Calculated properties

Crystal; Symmetry; Theory; Cu-site bond length averaged over the 12 nearest neighbours [angstrom]
CuAg intermetallic; P2₁/m; DFT (PBEsol); 2.705
Ru₄CuRh₃Co₆ intermetallic; Pm; DFT (PBEsol); 2.607
Co2PtCu8; C2/m; r2SCAN meta-GGA; 2.567
Fe2PtCu2Ni2; C2/m; DFT (PBEsol); 2.548
Co₃CuNi₄ intermetallic; Cm; DFT (PBEsol); 2.468
TaCu₅ intermetallic; C2/m; r2SCAN meta-GGA; 2.611
Fe₂Co₂Cu₅Au₃ intermetallic; Cm; DFT (PBEsol); 2.628